{"formula": "TiCo2Hg", "sg": "Fm-3m", "case": "(110) surface, 6.4 Å film", "xc": "PBE", "calculated band gap [eV]": 0.00}
{"formula": "tetra-auricupride (AuCu)", "case": "(110) surface, film thickness 8.0 Å", "xc": "EAM (force field)", "surface energy [J/m²]": 1.34}
{"formula": "intermetallic LiAg", "sg": "R-3m, rhombohedral", "xc": "PET-OMAD-S (machine-learned potential)", "energy of formation [eV per atom]": -0.14}
{"formula": "C3Ge2Si5", "sg": "C2, monoclinic", "case": "(100) surface, film thickness 3.8 Å", "xc": "PET-MAD-S 1.6 (machine-learned potential)", "remark": "doubtful: the cells may differ in a second way, such as a distortion that only some of them made, so their differences needn't come from the stated change", "surface energy [J/m²]": 1.68}
{"formula": "AsIn3P2", "sg": "C222, orthorhombic", "case": "neutral V(P) center (site 1 of 3), 24 atoms per supercell, pure elements as reference", "xc": "MACE-MPA-0 (machine-learned potential)", "defect formation energy [eV]": 1.89}
{"formula": "AlN (aluminum nitride)", "xc": "optB86b-vdW", "remark": "doubtful: it includes the strain energy of another functional's geometry", "energy of formation [eV per atom]": -1.61, "experiment": "formation enthalpy = -76.1 kcal/mol (298 K, dissociation pressure)"}
{"formula": "HfZr2Ti3N6 (hafnium zirconium titanium nitride)", "sg": "P1, triclinic", "case": "neutral V(Zr) center (site 2 of 2), 36 atoms per supercell, pure elements as reference", "xc": "SevenNet-0 (machine-learned potential)", "defect formation energy [eV]": 3.18}
{"formula": "TaNb3N4 (tantalum niobium nitride)", "sg": "Imm2, orthorhombic", "case": "(100) surface, film thickness 5.9 Å", "xc": "PBEsol", "density of states within about 0.2 eV of the Fermi level [states/eV per atom]": 0.657}
{"formula": "2H-Te2W", "case": "ultrathin sheet, 3 monolayers", "xc": "rev-vdW-DF2", "ionization potential [eV]": 4.85}
{"formula": "MoS2Se2Ta", "sg": "P3m1, trigonal", "case": "Cl(S) center (next to 3 Mo), (0001)-oriented, in-plane biaxial strain of -1.5%, 1 of 8 sites doped", "xc": "MACE-MPA-0 (machine-learned potential)", "remark": "doubtful: it includes the strain energy of another functional's geometry", "substitution energy [eV]": 0.76}
{"formula": "Nb4W2Ta3Mo", "sg": "Amm2", "xc": "PET-OMat-S (machine-learned potential)", "bulk modulus [GPa]": 201}
{"formula": "intermetallic SrCa2MgPb2", "sg": "Pmn21, orthorhombic", "case": "(100) surface, film thickness 10.2 Å", "xc": "PBE", "calculated band gap [eV]": 0.00}
{"formula": "ZrTi2N3 (zirconium titanium nitride)", "sg": "Immm, orthorhombic", "xc": "rev-vdW-DF2", "remark": "doubtful: it includes the strain energy of another functional's geometry", "energy of formation [eV per atom]": -1.96}
{"formula": "GeNbSi3Ti", "sg": "C222, orthorhombic", "xc": "r²SCAN+D3(BJ)-ATM", "volume [Å³ per atom]": 14.5}
{"formula": "CoNi3Si4 (cobalt nickel silicide)", "sg": "R3, rhombohedral", "case": "Mn(Co) center, sublattice concentration 1/4", "xc": "PBE", "density of states within about 0.4 eV of the Fermi level [states/eV per atom]": 0.347}
{"formula": "MoNbTe4 (molybdenum niobium telluride)", "sg": "P-6m2, hexagonal", "case": "Fe(Mo) center, sublattice concentration 1/4", "xc": "HSE06", "net spin moment of the cell [μB]": 1.095, "largest spin moment on one atom [μB]": 3.241}